Calculated properties

formula, space group, case, theory, remark, substitution energy [eV]
Fe4Pt, I4/m, "Zn substituting for Pt, 1 in 5", BEEF-vdW, doubtful: it includes the strain energy of another functional's geometry, 0.47
BaMgAg, Pnma, "In substituting for Mg, 1 in 8", r2SCAN+SOC, doubtful: it includes the strain energy of another functional's geometry, -0.74
chalcopyrite CuAlSe2, -, "substitutional Te on the Al site, 1 in 8", GGA-PBEsol, -, 3.46
CaLa2HfO6, R3, "Bi substituting for Hf, 1 in 4", r²SCAN, doubtful: two programs disagree under PBEsol, 8.80
Ni6CuAl5, "C2/m, No. 12", "substitutional Rh on the Ni site (next to 7 Al, 1 Cu and 6 Ni), 1 in 12", r²SCAN, -, -0.68
Ba2RuInO6, "Fm-3m, No. 225", "substitutional Cd on the In site, 1 in 4", TM, not the ground state; doubtful: it includes the strain energy of another functional's geometry, 2.10
A15 V3Au, -, "substitutional Mo on the Au site, 1 in 8", vdW-DF-cx, doubtful: it includes the strain energy of another functional's geometry, -0.20
zircon-type LuVO4, -, "substitutional Na on the Lu site, 1 in 6", r2SCAN+D3(BJ)-ATM, -, 10.65
Mg3ZnO4, "C2/c, No. 15", "substitutional Na on the Mg site (site 2 of 2), 1 in 12", r2SCAN+D3(BJ)-ATM, doubtful: it includes the strain energy of another functional's geometry, 4.34
C54 RuAl2, -, "substitutional Hf on the Al site, 1 in 16", LDA, doubtful: it includes the strain energy of another functional's geometry, 1.50
Cd2HgO3, "R-3m, No. 166", "substitutional Au on the Cd site, 1 in 8", N12, -, 2.92
Zr2Cu2Zn, "P4/mbm, No. 127", "substitutional Li on the Zn site, 1 in 6", PET-OMat-S (machine-learned potential), -, 0.88
L12 VRh3, -, "substitutional Sb on the Rh site, 1 in 24", OFR2, doubtful: it includes the strain energy of another functional's geometry, 0.31
Al6As5Sb, "Pmm2, No. 25", "substitutional Ge on the Al site (site 1 of 4), 1 in 12", PBEsol+D3(BJ), doubtful: it includes the strain energy of another functional's geometry, 1.35
Ga3AlP4, "I-42m, No. 121", "substitutional Ge on the Ga site (site 2 of 2), 1 in 15", r²SCAN, -, 2.03
D022 VAl3, -, "substitutional Ca on the vanadium site, 1 in 9", HSE, -, 3.04
Y3Au2Al3, "P31m, No. 157", "substitutional Pd on the Au site, 1 in 6", GGA-PBEsol, -, -0.13
Hf4NiGe4, "C2/m, No. 12", "substitutional Zr on the Hf site (14-fold site), 1 in 12", GGA-PBEsol, -, -0.30
CsCl-type RuSi, "Pm-3m, No. 221", "substitutional Na on the Si site, 1 in 16", HSE, -, 2.02
Ti3AlC2 MAX phase, -, "substitutional As on the Al site, 1 in 8", r2SCAN+rVV10, -, -0.91
PtCu3, Pm-3m, "Zr substituting for Cu, 1 in 24", SevenNet-0 (machine-learned potential), -, -1.49
Sc2Zr3N4, "P-3m1, No. 164", "substitutional Ti on the Sc site, 1 in 8", r²SCAN, doubtful, 0.86
La2AgAl7, "P4mm, No. 99", "substitutional Ga on the Al site (site 4 of 5), 1 in 28", GGA-PBEsol, -, -0.19
CaMnF6, "R-3, No. 148", "substitutional Cu on the Ca site, 1 in 4", GGA-PBEsol, doubtful, 8.21
CsRbMg2Bi2, "P4mm, No. 99", "substitutional In on the Mg site, 1 in 8", GGA-PBEsol, -, 0.81
Cs2VF4, "I4/mmm, No. 139", "substitutional S on the F site (next to 1 V), 1 in 20", r2SCAN+rVV10, "not the ground state; doubtful: the run may have ended in a false, metastable or unconverged electronic or spin state", 3.73
Sr3Cu2Zn2Sb4, P-3m1, "Ga substituting for Zn, 1 in 6", r2SCAN+D3(BJ)-ATM, -, 0.68
Mg3MoN4, Pmn21, "Ag substituting for Mg (site 1 of 2), 1 in 12", HSE, doubtful: it includes the strain energy of another functional's geometry, 5.03
Sc3Se, "Pnma, No. 62", "substitutional In on the Sc site (14-fold site), 1 in 24", rMS-RPBEl, doubtful: it includes the strain energy of another functional's geometry, 0.05
D019 WCo3, -, "substitutional Nb on the W site, 1 in 6", GGA-PBEsol, -, -0.41
Ag2ZnIn, "I4/mmm, No. 139", "substitutional Cd on the Ag site, 1 in 16", r²SCAN, -, 0.26
CaMo2O4, Imma, "W substituting for Mo, 1 in 8", GGA-PBEsol, doubtful: the cell isn't fully relaxed, 0.54